1. CuI-V, sheet, 3-layer slab: LDA effective mass of electrons 0.24 m_0
2. Hf2ZrSnO8 in Pmmm: GGA-PBEsol effective mass of electrons 0.41 m_0